Simulation summary

Pd₄CuNiIn₆ in I4/mmm | MACE-MPA-0 (machine-learned potential) | bulk modulus: 103 GPa
ZrRuFeSn in F4̄3m | PBEsol+DMFT | largest lasting moment of a d shell in the paramagnet: 0.208 μB | largest instantaneous moment of a d shell: 1.720 μB
Ti₂NbRu₆Al₃ in C2/m, neutral Ti(Ru) (next to 4 Al, 1 Nb and 3 Ti), 24-atom cell, from the pure elements | r²SCAN+D3(BJ)-ATM+SOC (remark: doubtful: it includes the strain energy of another functional's geometry) | formation energy: 0.8 eV
CaPb₄S₅ in Immm, (0 1 0) surface, 8.8 Å film | LDA (remark: doubtful: it includes the strain energy of another functional's geometry) | surface energy: 0.4 J/m²
Ni₄Au₂Sn₇ in C2/m, (0 0 1) surface, 8.2 Å film | r²SCAN+rVV10 | density of states within about 0.2 eV of the Fermi level: 0.576 states/eV per atom
Pt2CuIn4 in R-3m | WC | density of states within about 0.2 eV of the Fermi level: 0.445 states/eV per atom
CaMnGe₂O₇ in C2, neutral Mn(Ge), 33-atom cell, from the pure elements | r²SCAN+rVV10 | formation energy: 0.3 eV
Nb₂S in C2/m | r²SCAN+SOC | density of states within about 0.4 eV of the Fermi level: 0.546 states/eV per atom
VRh₂Ga in I4/mmm | PBEsol | density of states within about 0.4 eV of the Fermi level: 0.877 states/eV per atom | spin polarisation near the Fermi level: 17.41 % | largest spin moment on one atom: 0.227 μB
Sr₅AgZn₄ in P4/mmm, (1 0 1) surface, 11.2 Å film | optPBE-vdW (remark: doubtful: it includes the strain energy of another functional's geometry) | surface energy: 0.8 J/m²
Rh₃Cu₇ in C2/m | r2SCAN | volume: 12 Å³ per atom
GaAl₄N₂P₃ in I4̄m2 | r2SCAN | volume: 16 Å³ per atom
Sc₂Rh₆B in Fm3̄m | r2SCAN | formation energy: -0.8 eV per atom
Cd3ZnS3Te in P1, Sb substituting for Cd (site 2 of 6), 1 in 12 | r²SCAN+rVV10 | net spin moment of the cell: 1 μB | largest spin moment on one atom: 0.313 μB
Y₅Si₃ in Fmmm, Al(Si) (10-fold site), 1 in 12 | r2SCAN (remark: doubtful: the cells may differ in a second way, such as a distortion that only some of them made, so their differences needn't come from the stated change) | mean distance from the doped site to its 10 nearest neighbours: 3.235 Å
Zr₂Ge in P6̄2m, (101̄0) surface, 6.4 Å film | PET-OMAD-S (machine-learned potential) | surface energy: 1.9 J/m²
CuAl₄ in I4/mmm, Si(Al) (next to 12 Al), 1 in 20 | r2SCAN | density of states within about 0.4 eV of the Fermi level: 0.308 states/eV per atom
PdCu₂ in I4/mmm | PBEsol | calculated band gap: 0.0 eV
β-MoB₂ in R3̄m, Mg(Mo), 1 in 8 | LDA (remark: doubtful: it includes the strain energy of another functional's geometry) | substitution energy: 2.1 eV
Ir₂Si in Pnma, (1 0 0) surface, 10.5 Å film | r²SCAN+SOC | density of states within about 0.2 eV of the Fermi level: 0.635 states/eV per atom
Pd3Ag2Sn in Cmmm, (010) surface, 6.1 Å film | PET-OMat-S (machine-learned potential) | surface energy: 1.1 J/m²
RbK2OsO4 in I-4m2 | PBEsol | formation energy: -1.4 eV per atom
CoTeBr in C2/m, nanosheet, 1 layer | r²SCAN+rVV10 | cleavage energy: 0.3 J/m²
Cu₃Si, (0001)-oriented film, about 8 Å thick, with Au for the outermost Cu | PBEsol | density of states within about 0.2 eV of the Fermi level: 0.332 states/eV per atom
CaP₄ in P2₁/c, (0 1 0) surface, 12.9 Å film | vdW-DF3-opt2 | ionization potential: 4.6 eV
WPd₁₂ in Im3̄, (0 0 1) surface, 7.3 Å film | r2SCAN | density of states within about 0.2 eV of the Fermi level: 0.991 states/eV per atom
Ag₄Al₅ in P1̄, Pd(Ag) (site 1 of 2), 1 in 16 | r²SCAN+D3(BJ)-ATM (remark: doubtful: it includes the strain energy of another functional's geometry) | substitution energy: -1.6 eV
Fe₃AlGe in R3̄m, (101̄1) surface, 16.8 Å film | HISS (remark: doubtful) | work function: 4.3 eV
MgLa₂SiO₆ in I4/m | DD-PBE0 | calculated widest gap near the Fermi level: 5.290 eV | calculated gap between filled and empty levels: 5.290 eV
ordered CdS₀.₄Se₀.₆ in I4̄m2, (1 0 0) surface, 4.2 Å film | HSE06 | calculated smallest direct gap: 2.759 eV
La₃CoGa₃Ge₂ in P6̄2m, (101̄0) surface, 12.4 Å film | PBEsol+DMFT | largest lasting moment of a d shell in the paramagnet: 0.279 μB | largest instantaneous moment of a d shell: 1.447 μB | mass enhancement of the quasiparticles: 1.215
BaSiTe₃ in P1̄, (1 0 0) surface, 5.6 Å film | r2SCAN | calculated band gap: 1.6 eV